[HSEsol] chalcostibite-type CuSbSe2: formation energy per atom = -0.29 eV per atom; vs observed: formation enthalpy = -98.5 kJ/mol (298 K, EMF)
[r2SCAN+U] Mn2O(PO4) (space group No. 15): formation energy per atom = -2.30 eV per atom
[r2SCAN+U] Fe3RhF12 (space group No. 167): formation energy per atom = -2.42 eV per atom
[r2SCAN+U] Cs3FeF5 (space group No. 12): formation energy per atom = -2.71 eV per atom
[DFT (PBE)] FeCrVO7 (space group No. 9): formation energy per atom = -1.77 eV per atom
[r2SCAN+D4] SbAsO3 (space group No. 14): formation energy per atom = -1.34 eV per atom
[rev-vdW-DF2] Cs5IBr4 (space group C2/m): formation energy per atom = -1.80 eV per atom
[r2SCAN+rVV10] LiBaAlSb2 (space group No. 119): formation energy per atom = -0.84 eV per atom